At the r2SCAN level, Y2PdAl intermetallic (space group #225) shows a formation energy of -0.61 eV/atom.

At the r2SCAN level, La4In3Sn intermetallic (space group #25) shows a formation energy of -0.73 eV/atom.

According to r2SCAN, LaNi2Al intermetallic (space group #51) has a formation energy of -0.45 eV/atom.

At the r2SCAN level, the tungsten manganese boride WMn2B (space group #63) shows a formation energy of -0.20 eV/atom.

According to r2SCAN, Cd2Ru(CN)6 (space group P-31m) has a formation energy of 0.12 eV/atom.

At the r²SCAN+rVV10 level, the cesium calcium cadmium bromide Cs3CaCd2Br9 (space group #164) shows a formation energy of -1.74 eV/atom.

At the r2SCAN level, AgMnPuO6 (space group P-31c) shows a formation energy of -1.81 eV/atom.

According to r2SCAN, the sodium thallium yttrium fluoride Na2TlYF8 (space group #47) has a formation energy of -3.18 eV/atom.

At the r2SCAN level, Ca2MnPd4As3 (space group P-4m2) shows a formation energy of -0.77 eV/atom.

According to r2SCAN, the barium neptunium vanadium oxide Ba3Np2VO9 (space group #164) has a formation energy of -3.23 eV/atom.

At the r²SCAN+rVV10 level, the terbium bromide Tb5Br8 (space group #12) shows a formation energy of -1.75 eV/atom.

At the r²SCAN+U level, AlFeNa2Si4O12 (space group #5) shows a formation energy of -2.88 eV/atom.

According to r2SCAN, YSeO3F (space group #2) has a formation energy of -2.58 eV/atom.

According to r2SCAN, the strontium bismuth oxide SrBiO3 (space group #167) has a formation energy of -1.95 eV/atom.

According to r²SCAN+rVV10, the chromium sulfide CrS2 (space group #160) has a formation energy of -0.71 eV/atom.

According to r2SCAN, BaYRh4 (space group F-43m) has a formation energy of -0.40 eV/atom.